{"formula": "rock salt Al0.67Sc0.33N with Mg on 4.17% of the cation sites and Hf on 4.17% of the cation sites", "case": "stress-free, one quasi-random Al28Sc16Hf2Mg2N48 cell", "xc": "r²SCAN+rVV10", "CN_eff(Hf)": 5.9, "mean bond distance of Hf to its bonded neighbours [Å]": 2.150, "CN_eff(N)": 5.8, "mean bond distance of N to its bonded neighbours [Å]": 2.112}
{"formula": "Pca21 Hf0.5Zr0.5O2 with N replacing 3.12% of the anions and F replacing 3.12% of the anions", "case": "stress-free, Hf16Zr16O60N2F2 SQS supercell, one configuration", "xc": "r²SCAN+rVV10", "CN_eff(Hf)": 6.8, "mean bond distance of Hf to its bonded neighbours [Å]": 2.137, "CN_eff(Zr)": 6.7, "mean bond distance of Zr to its bonded neighbours [Å]": 2.145, "CN_eff(O)": 3.4, "mean bond distance of O to its bonded neighbours [Å]": 2.138}